Within r2SCAN meta-GGA, In6 Mg1 Sc1 in P4/mmm is found to have a CIE 1976 lightness of 90, an a* coordinate in CIELAB color space of 1, a b* of 3 and a chroma C* of 3. P2 Pd1 Sr2 in C2/m was studied in r2SCAN meta-GGA, where its CIE 1976 lightness equals 63, its a* coordinate in CIELAB color space equals 0.00, its b* equals 1 and its chroma C* equals 1.